DFT results

The reaction Se-Se + HBr → Se-Br + H-Se of one molecule with one Se-Se bond in GeSe₂ (amorphous) (at one 2.36 Å bond picked as typical, with the attacked Se bonded to 1 Ge and 1 Se, and the leaving Se to 1 Se and 1 Ge at an angle of 101° to the bond, at the transition state) was studied in r2SCAN+rVV10 (remark: a learned potential made the glass; other bonds change too), where its partial-Hessian imaginary frequency (remaining host atoms fixed) equals 77 cm-1, its distance d between the Se at the site of attack and the leaving Se equals 3.42 Å, its Se(attacked)–Br(molecule) distance equals 3.18 Å, its separation between the incoming molecule's Br and the transferred H equals 2.09 Å and its leaving Se–transferred H separation equals 1.53 Å.